Formula; Case; Functional; Remark; Quadrupole coupling C_Q of ¹⁷O [MHz]
amorphous 1:3:6 indium-gallium-zinc oxide; O atom (bonded to 1 Ga and 3 Zn at 1.83 to 2.22 Å), defect-free, melt-quenched sample 8; LAK on r2SCAN geometries; "such values missed their lab check; a learned potential made the glass"; 3.17